ditungsten boride (I4/mcm) was studied in LDA, where its density of states within about 0.4 eV of the Fermi level equals 0.545 states/eV per atom.